Task: estimate the r²SCAN result for an interstitial H2O (molecular or as 2 OH) in amorphous InGaZnO₄ quenched at 3 K/ps (charge 0, as two hydroxyls, with O bonded to Ga at 1.90 Å, In at 2.29 Å, and O bonded to Ga at 1.99 Å, Ga at 2.05 Å, Zn at 2.21 Å) (remark: a learned potential made the glass).
Answer: highest harmonic wavenumber of the defect with the host atoms frozen 3727 cm-1 and mean atoms-in-molecules (AIM) charge of that oxygen -1.29 e

Q: What does r²SCAN+rVV10 give for a full inhibitor layer of (3-aminopropyl)triethoxysilane (bound by APTES + H* → SiC7H18NO2* + C2H6O) on amorphous SiO2 with 4.1 OH per nm² (1.45 nm² cell, 1.4 molecules per nm²) (remark: this method missed its lab check on layers' densities and losses; one patch of a glass that a learned potential made; the slab has a lower form)?
A: The average ΔE of reaction per molecule is -1.34 eV and the adsorption reaction energy of the weakest-bound molecule in the layer (negative = exothermic) is -1.35 eV.